Computed values

| Formula | Space group | Case | Theory | ⟨d(Si–O)⟩ over 3 O neighbors of the defect Si [Å] |
|---|---|---|---|---|
| cubic Y2O3 | Ia-3 | Si on Y's site next to a vacancy of O, charge +1, C1 symmetry | PBEsol at r2SCAN's lattice | 1.752 |